Calculated properties

With PET-OMat-S (machine-learned potential), we obtain for hexagonal YCo$_3$B$_2$ (space group P6/mmm, #191) ((0001) biaxial strain, ε = +3%) an energy relative to the unstrained structure of 11.94 meV per atom and an average in-plane normal stress (+ tensile, − compressive) of 6.177 GPa.

Calculations on ScAl3C3 (space group P63/mmc) (+0.75% biaxial strain in the (0001) plane) with PET-OMAD-S (machine-learned potential) yield an energy relative to the unstrained structure of 1.745 meV per atom and an average in-plane normal stress (+ tensile, − compressive) of 3.189 GPa.

With MACE-MPA-0 (machine-learned potential), we obtain for tetragonal Ba$_2$ZrSnO$_6$ (space group P4/mmm, #123) (+2% axial strain along [110] at fixed cross-section) an energy relative to the unstrained structure of 4.548 meV per atom and a uniaxial stress (tension positive) of 4.661 GPa.

With PBE, we obtain for gamma-TeO$_2$ (uniaxial strain ∥ [100]: +0.8%) an energy relative to the unstrained structure of 0.023 meV per atom and a uniaxial stress (tension positive) of 0.334 GPa.

With PBE, we obtain for a sheet of PbO (+1% biaxial strain in its plane) an energy relative to the unstrained structure of 1.150 meV per atom and a mean in-plane stress (σ$_{xx}$ + σ$_{yy}$)/2 (negative in compression) of 0.512 N/m.

Calculations on tetragonal MnRuCo$_2$Pt$_2$Ni$_2$ (space group P4/mmm, #123) ((001) biaxial strain, ε = -2.4%) with SevenNet-0 (machine-learned potential) (remark: doubtful: it relaxed to a cell whose proportions differ from the given one's by over 8%) yield an energy relative to the unstrained structure of 3.823 meV per atom and an average in-plane normal stress (+ tensile, − compressive) of -2.281 GPa.

Calculations on tetragonal InTe (+3% [100]/[001] shear strain) with PET-OMAD-S (machine-learned potential) yield an energy relative to the unstrained structure of 1.283 meV per atom and a τ of 0.434 GPa.

With PET-OMAD-S (machine-learned potential), we obtain for chalcopyrite CuBS$_2$ ((001) biaxial strain, ε = +2.4%) an energy relative to the unstrained structure of 8.154 meV per atom and an average in-plane normal stress (+ tensile, − compressive) of 3.911 GPa.

Calculations on monoclinic In$_4$GaPSb$_4$ (space group Cm, #8) ((010) biaxial strain, ε = -1%) with PET-MAD-S 1.6+D3(BJ) (machine-learned potential) yield an energy relative to the unstrained structure of 1.903 meV per atom and an average in-plane normal stress (+ tensile, − compressive) of -0.974 GPa.

With MEAM (force field), we obtain for AlN (space group F-43m) (+2.25% biaxial strain in the (111) plane, other dimensions held) an energy relative to the unstrained structure of 16.66 meV per atom and an average in-plane normal stress (+ tensile, − compressive) of 10.79 GPa.

Calculations on tetragonal Ti$_7$C$_3$N$_4$ (space group I4mm, #107) ((001) biaxial strain, ε = +3%) with PET-OMat-S (machine-learned potential) yield an energy relative to the unstrained structure of 28.12 meV per atom and an average in-plane normal stress (+ tensile, − compressive) of 14.32 GPa.

With PET-OMat-S (machine-learned potential), we obtain for RuCo (space group P3m1) (-2% biaxial strain in the (0001) plane) an energy relative to the unstrained structure of 15.18 meV per atom and an average in-plane normal stress (+ tensile, − compressive) of -10.48 GPa.

With MACE-MPA-0 (machine-learned potential), we obtain for rhombohedral Pb$_2$SSe (space group R$\bar{3}$m, #166) (+1.5% [1$\bar{1}$00]/[0001] shear strain) an energy relative to the unstrained structure of 0.678 meV per atom and a τ of 0.506 GPa.

Calculations on a nanosheet of MoSe$_2$ (uniaxial Δa/a$_0$ = +1%, with a the shortest lattice vector) with rev-vdW-DF2 yield an energy relative to the unstrained structure of 1.017 meV per atom and a uniaxial stress (tension positive) of 1.008 N/m.

With Tersoff (force field), we obtain for tetragonal C$_3$Si (space group P$\bar{4}$m2, #115) ((001) biaxial strain, ε = +2%) an energy relative to the unstrained structure of 75.99 meV per atom and an average in-plane normal stress (+ tensile, − compressive) of 44.45 GPa.

With PBEsol, we obtain for orthorhombic BaPbZr$_2$O$_6$ (space group Amm2, #38) ((001) biaxial strain, ε = +4.5%) an energy relative to the unstrained structure of 47.97 meV per atom and an average in-plane normal stress (+ tensile, − compressive) of 11.24 GPa.

Calculations on BaAg2O2 (space group I41/amd) (+1% biaxial strain in the (110) plane, other dimensions held) with PET-OMat-S (machine-learned potential) yield an energy relative to the unstrained structure of 1.906 meV per atom and an average in-plane normal stress (+ tensile, − compressive) of 1.541 GPa.

With PBEsol, we obtain for a nanosheet of GeSe (+2% in-plane uniaxial strain perpendicular to the shortest lattice vector, other dimensions fixed) an energy relative to the unstrained structure of 1.214 meV per atom and a uniaxial stress (tension positive) of 0.600 N/m.

With PBE, we obtain for trigonal NbWAl$_{10}$ (space group P312, #149) ((0001) biaxial strain, ε$_∥$ = +3%, ε$_⊥$ = 0) an energy relative to the unstrained structure of 22.29 meV per atom and an average in-plane normal stress (+ tensile, − compressive) of 6.964 GPa.

With MACE-MPA-0 (machine-learned potential), we obtain for CrAl5 (space group P6322) (+0.75% biaxial strain in the (0001) plane) an energy relative to the unstrained structure of 0.922 meV per atom and an average in-plane normal stress (+ tensile, − compressive) of 1.312 GPa.

With PET-OMat-S (machine-learned potential), we obtain for orthorhombic Ti$_3$TaAl$_8$ (space group Imm2, #44) ((010) biaxial strain, ε = +1%) an energy relative to the unstrained structure of 1.841 meV per atom and an average in-plane normal stress (+ tensile, − compressive) of 1.835 GPa.

Calculations on SnGe2 (space group P-6m2) (+1% biaxial strain in the (0001) plane) with PET-MAD-S 1.6+D3(BJ) (machine-learned potential) yield an energy relative to the unstrained structure of 1.913 meV per atom and an average in-plane normal stress (+ tensile, − compressive) of 1.145 GPa.

Calculations on monoclinic SnSiGe$_2$ (space group C2/m, #12) ((001) biaxial strain, ε = -1%) with PET-OMat-S (machine-learned potential) yield an energy relative to the unstrained structure of 1.781 meV per atom and an average in-plane normal stress (+ tensile, − compressive) of -1.121 GPa.

Calculations on cubic PtNiSi (space group F$\bar{4}$3m, #216) ((110) biaxial strain, ε = +3%) with SevenNet-0 (machine-learned potential) yield an energy relative to the unstrained structure of 8.841 meV per atom and an average in-plane normal stress (+ tensile, − compressive) of 2.862 GPa.